{"compound": "zinc indium gallium oxide (ZnInGaO4)", "space_group": "R3m, rhombohedral", "system": "Ce substitutional on In (Ce_In), ordered cell, defect charge +1", "method": "r²SCAN", "Ce self-force constant along the softest principal axis [eV/Å²]": 11.4, "intermediate principal on-site spring constant k_mid of cerium [eV/Å²]": 22.0, "on-site IFC of Ce (stiffest axis) [eV/Å²]": 22.0}